Crystal & System & Method & Remark & Average Br–La ICOHP of added Br bonded to 3 La [eV] & Average covalent bond order ICOBI between Br and La for newly added Br bonded to 3 La \\
\hline
a rearranged form of hydroxylated hexagonal La2O3(0001), with OH, after replacing 5.0 OH per nm² by Br & 1.20 nm² cell & r2SCAN+rVV10 & a rebuilt layer, which a real surface needn't reach; from a provisional projection & -2.16 & 0.37 \\